Simulation summary

LaGaZrO$_5$ [C2/c] by r²SCAN (remark: has imaginary modes) → frequency of the most unstable phonon mode -33 cm⁻¹, largest phonon frequency in the Brillouin zone 801 cm⁻¹
TlTeF5 [Pnma] by r2SCAN+rVV10 → u$_{rms}$(Tl) along a at 298 K 0.172 angstrom, rms vibrational amplitude of Tl in the b direction at 298 K 0.154 angstrom, u$_{rms}$ of Tl along c at 298 K 0.160 angstrom, u$_{rms}$(Te) along a at 298 K 0.141 angstrom, rms vibrational amplitude of Te in the b direction at 298 K 0.136 angstrom, u$_{rms}$ of Te along c at 298 K 0.144 angstrom